Computed values

| formula | space group | system | functional | remark | result |
|---|---|---|---|---|---|
| InLa$_3$Mg$_2$ | C2/m | Tl on the In site (Tl$_{\mathrm{In}}$), 1 out of 4 | SCAN+rVV10 | doubtful: it includes the strain energy of another functional's geometry | substitution energy E$_{sub}$ 0.09 eV |
| Mo$_4$ZrHfO$_{16}$ | Pm | - | GGA-PBEsol | - | calculated E$_g$ 3.20 eV |
| ZnHg$_2$SeTe$_2$ | P3m1 | neutral Se-on-Hg antisite defect (Se$_{\mathrm{Hg}}$) (next to 4 Te), 24-atom host supercell, chemical potentials taken from the elemental phases | optB88-vdW | doubtful: it includes the strain energy of another functional's geometry | defect formation energy 1.43 eV |
| ZnFr$_2$Se$_2$ | Ibam | Al on the Zn site (Al$_{\mathrm{Zn}}$), 1 out of 6 | GGA-PBEsol | - | substitution energy E$_{sub}$ 0.64 eV |
| TiHf$_2$C$_2$(001) surface | C2/m | 11.7 Å thin film | r²SCAN | - | work function Φ 2.79 eV |
| CuPd$_6$Nb | P4/mmm | neutral Nb vacancy (V$_{\mathrm{Nb}}$), simulation box of 32 atoms | r²SCAN | - | D(E) averaged from about 0.4 eV below to about 0.4 eV above E$_F$ 0.888 states/eV per atom |
| Bi$_2$Pd$_5$Sr | Immm | - | GGA-PBEsol | without LO-TO splitting | highest phonon wavenumber at q = 0 (without LO–TO splitting) 187 cm⁻¹ |
| mitrofanovite Pt$_3$Te$_4$ | - | I on the Te site (I$_{\mathrm{Te}}$) (site 1 of 2), 1 out of 16 | r2SCAN+D3(BJ)-ATM | - | D(E) averaged from about 0.4 eV below to about 0.4 eV above E$_F$ 0.327 states/eV per atom |
| PdMoHf$_2$(110) surface | P4/mmm | 4.7 Å thin film | r2SCAN+SOC | doubtful: it includes the strain energy of another functional's geometry | surface energy 2.11 J/m² |
| D019 Ir$_3$Mo | - | Sr on the Mo site (Sr$_{\mathrm{Mo}}$), 1 out of 6 | vdW-DF-C09 | - | D(E) averaged from about 0.4 eV below to about 0.4 eV above E$_F$ 0.561 states/eV per atom |
| MoW$_4$S$_7$Se$_3$ | Cm | neutral W vacancy (V$_{\mathrm{W}}$) (site 2 of 4), simulation box of 30 atoms | r2SCAN+rVV10 | - | average outward displacement of the defect's nearest neighbors 0.028 Å; displacement d$_{max}$ of the most displaced host atom 0.262 Å |
| FeSrO$_6$I | P312 | - | revTPSS | not the ground state | maximum site-projected spin moment 1.062 μB |